Simulation summary

crystal; system; method; remark; minimum segregation energy over all sites, relative to the most stable bulk Cu site (negative if bound) [eV]
B at the Σ3(111)[1-10] coherent twin boundary in fcc Cu; 1.51 at/nm² of solute; RPBE; "the same calculation in r2SCAN missed its lab check; the solute's site lies off the boundary plane"; 0.01